VASP (HSE06 single points, Freysoldt) gives lone Nb in HfO2 at Δμ(O) = −4.3 eV a relaxation energy (1st e⁻) of 0.803 eV, a photoionization energy of the first trapped electron of 2.88 eV and an E$_{binding}$ of 0.000 eV.